Formula  Symmetry  Case  Theory  Result
In5As2Sb3  C2/m, No. 12  point defect Va_In^× (site 3 of 3), 30-atom host supercell  GGA-PBEsol  density of states within about 0.4 eV of the Fermi level 0.471 states/eV per atom
WMo14Al  P4/mmm, No. 123  -  r²SCAN  density of states within about 0.4 eV of the Fermi level 0.543 states/eV per atom
BaSr2Ga2Al3  P6_3/mmc, No. 194  point defect Tl_Ga, substitution level 1/8  HSE  density of states within about 0.4 eV of the Fermi level 0.318 states/eV per atom
TiMo5Pt2  P-4m2  neutral Ti vacancy, 32-atom cell  GGA-PBEsol  density of states within about 0.4 eV of the Fermi level 0.991 states/eV per atom
Mg3Hf3Zr  P6_3/m, No. 176  point defect Va_Hf^×, 28-atom host supercell  r²SCAN  density of states within about 0.4 eV of the Fermi level 0.821 states/eV per atom
K4Au7Ge2  R-3m, No. 166  point defect Si_Ge, substitution level 1/4  GGA-PBEsol  density of states within about 0.4 eV of the Fermi level 0.238 states/eV per atom
GaAlAs2  Cm, No. 8  point defect As_Ga^×, 40-atom host supercell  optB86b-vdW  density of states within about 0.4 eV of the Fermi level 0.372 states/eV per atom
ScV2B6  P6/mmm  Zr substituting for V, 1 in 12  r2SCAN+rVV10  density of states within about 0.4 eV of the Fermi level 0.294 states/eV per atom
Ni3InSnSe2  R-3m, No. 166  point defect Va_Sn^×, 28-atom host supercell  optB88-vdW  density of states within about 0.4 eV of the Fermi level 0.570 states/eV per atom
Co3Si  P6_3/mmc, No. 194  point defect Be_Si, substitution level 1/6  GGA-PBEsol  density of states within about 0.4 eV of the Fermi level 1.329 states/eV per atom; spin polarisation near the Fermi level -43.46 %; net spin moment of the cell 17.87 μB; largest spin moment on one atom 1.143 μB
TaNb7  I4/mmm, No. 139  point defect Va_Nb^× (site 3 of 3), 32-atom host supercell  GGA-PBEsol  density of states within about 0.4 eV of the Fermi level 1.344 states/eV per atom
Zr2MoN3  C2/m, No. 12  -  GGA-PBEsol  density of states within about 0.4 eV of the Fermi level 0.324 states/eV per atom